DFT results

Calculations on Pt2Pd5 (C2/m) (+1% biaxial strain in the (001) plane) with r2SCAN meta-GGA yield a calculated E_gap of 0.0 eV.
With evGW0@r2SCAN, we obtain for a sheet of Pb2SeTe a calculated E_gap of 1.9 eV.
Calculations on monoclinic CoIn (C2/m) with HSE12 yield a calculated E_gap of 0.0 eV.
Calculations on rock-salt ScSe (Fm-3m) (-3% biaxial strain in the (111) plane) with DFT (PBEsol) yield a calculated E_gap of 0.0 eV.